transition-state theory on HSE06-D3(BJ)//r²SCAN+rVV10 run on amorphous SiO2 with 4.1 OH/nm², MoCl5 adsorbed on a full inhibitor layer of benzotriazole (bound by benzotriazole + OH* → C6H4N3* + H2O; 2.1 per nm²), less one molecule per cell,, 1.45 nm² surface unit cell (remark: not checked against measurements; one patch of a glass that a learned potential made; the reference layer relaxed to a lower form; the slab has a lower form; with estimated vibrations) finished: Arrhenius activation energy of molecular desorption (400 °C) = 1.01 eV, log10 of the rate constant of molecular desorption in s⁻¹ (250 °C) = 8.2, log10 of the rate constant of molecular desorption in s⁻¹ (400 °C) = 10.4, log10 of the rate constant of molecular desorption in s⁻¹ (550 °C) = 11.7